Simulation summary

Within transition-state theory on HSE06-D3(BJ)//r2SCAN+rVV10, the reaction [C8H17S]* + HfCp(NMe2)3 → NMe2* + [C8H17S]Hf(C5H5)(NMe2)2 (HfCp(NMe2)3 = (cyclopentadienyl)tris(dimethylamido)hafnium) at a full inhibitor layer of 1-octanethiol (bound by OctSH + OH* → C8H17S* + H2O; 4.2 per nm²), less one molecule per cell, on amorphous HfO2 with 6.7 OH per nm² (1.19 nm² cell, gas at 10 Pa) (remark: not checked against measurements; from a constrained structure, not a true saddle; one patch of a glass that a learned potential made; the separated products may be too high; with estimated vibrations) is found to have a log10 of the net rate per site in s⁻¹ at 150 °C, ignoring competing reactions of -13.6, a log10 of the net rate per site in s⁻¹ at 250 °C, ignoring competing reactions of -12.4 and a log10 of the net rate per site in s⁻¹ at 350 °C, ignoring competing reactions of -11.5. The reaction MoCl5 → MoCl4* + Cl* at a full inhibitor layer of 1,3-diisopropylimidazol-2-ylidene (bound by IiPr → C9H15N2* + ½ H2; 1.7 per nm²), less one molecule per cell, on pristine TiN(100) (A = 1.78 nm², P = 10 Pa) was studied in transition-state theory on optB88-vdW//r2SCAN+rVV10 (remark: not checked against measurements; its electronic state is in doubt; the product can fall back, so it assumes a further step that takes 1 s; with estimated vibrations), where its log10 of the net rate per site in s⁻¹ at 250 °C, ignoring competing reactions equals 1.4, its log10 of the net rate per site in s⁻¹ at 400 °C, ignoring competing reactions equals 1.2 and its log10 of the net rate per site in s⁻¹ at 550 °C, ignoring competing reactions equals 1.1. Within transition-state theory on ωB97M-V//r2SCAN+rVV10, the reaction [C2H3O2]* + Mo(MeCp)(CO)2(NO) → [C2H3O2]Mo(MeCp)(CO)(NO)* + CO (Mo(MeCp)(CO)2(NO) = dicarbonyl(methylcyclopentadienyl)(nitrosyl)molybdenum) at a full inhibitor layer of acetic acid (bound by AcOH + OH* → C2H3O2* + H2O; 3.4 per nm²) on OH-terminated amorphous SiO2 (4.1 OH nm⁻²) (A = 1.45 nm², P = 10 Pa) (remark: not checked against measurements; from a constrained structure, not a true saddle; one patch of a glass that a learned potential made; the slab has a lower form; with estimated vibrations) is found to have a log10 of the net rate per site in s⁻¹ at 150 °C, ignoring competing reactions of -7.9, a log10 of the net rate per site in s⁻¹ at 250 °C, ignoring competing reactions of -6.6 and a log10 of the net rate per site in s⁻¹ at 350 °C, ignoring competing reactions of -5.7. The reaction [C2H5S2]* + Ru(tmm)(CO)3 → [C2H5S2]Ru(tmm)(CO)2* + CO (Ru(tmm)(CO)3 = tricarbonyl(trimethylenemethane)ruthenium) at a full inhibitor layer of 1,2-ethanedithiol (bound by ethanedithiol → C2H5S2* + ½ H2; 3.2 per nm²) on bare Ru(0001) (1.57 nm² cell) was studied in rev-vdW-DF2//r2SCAN+rVV10 (remark: not checked against measurements; the top may be a constrained point on the way into the layer), where its ΔETS (vs. separated reactants) equals 0.98 eV.